Calculated properties

## NiAs-type AlP (P63/mmc, no. 194)
DFT (PBEsol) results
density of electronic states g(E) within roughly 0.4 eV on either side of the Fermi level: 0.204 states/eV per atom

## C5Ta2VW2 (I4/mmm, no. 139), neutral oxygen in an interstitial position (O_{i}), relative to the pure elements, supercell of 50 atoms
HSE06 hybrid DFT results
remark: doubtful: it includes the strain energy of another functional's geometry
ΔE_f: 2.49 eV

## NbNi3 (P63/mmc, no. 194), (0001) slab, film 4.3 angstroms in thickness
r2SCAN meta-GGA results
work function: 4.90 eV

## F3KSn (R-3, no. 148), (10-11) slab, film 10.7 angstroms in thickness
SevenNet-0 (machine-learned potential) results
surface formation energy: 0.30 J/m^2

## Ca3Ge2In3Ni (P-62m, no. 189), (10-10) slab, film 18.9 angstroms in thickness
DFT (PBEsol) results
surface formation energy: 0.99 J/m^2

## InNTi2 (R-3m, no. 166), (11-20) slab, film 6.1 angstroms in thickness
DFT (PBEsol) results
surface formation energy: 1.97 J/m^2

## O8Sr3V2 (R-3m, no. 166), tin atom occupying a vanadium lattice site (Sn_{V}), 12.5% Sn substitution
sX-LDA results
remark: doubtful: the cells may be in different spin or electronic states, so their differences needn't come from the stated change
calculated widest gap in the density of states around E_F: 3.301 eV
lab value: undoped O8Sr3V2 (rhombohedral, R-3m): optical gap 3.85 eV (fundamental absorption boundary, optical absorption)

## CaNb2Ru3 (P4/mmm), Au substituting for Ru (14-fold site), 1 in 12
MS-B86bl results
density of electronic states g(E) within roughly 0.4 eV on either side of the Fermi level: 0.627 states/eV per atom